Q: What does rev-vdW-DF2 give for the band of the symmetric C-H stretch of CH3 bonded to Si (3 modes per cell) at the reacting site before the step O-SiMe3* + ZrCp(NMe2)3 → O-Zr(C5H5)(NMe2)2* + SiMe3(NMe2) (earlier: SiMe3(NMe2) binds at O-H and loses NMe2 as HNMe2) on low-cristobalite SiO₂(101) (single-silanol coverage: 4.9 nm⁻²) (cell area 1.6 nm²) (remark: such values missed their lab check in r2SCAN+rVV10)?
A: The harmonic wavenumber (intensity-weighted mean) is 2931 cm-1.